Simulation summary

crystal  case  functional  remark  N 1s BE(defective) − BE(pristine), initial state only, 2-atom mean for the higher-valued of 2 kinds of site at 3.5 Å from the defect centre [eV]  N 1s E_B(defective) − E_B(pristine) in the initial-state picture for an atom 4.0 Å from the defect centre [eV]
β-Si3N4  S_N center, charge state -3, at the N site coordinated by 3 Si at 1.73–1.74 Å  r2SCAN  such values missed their lab check  -1.35  -1.22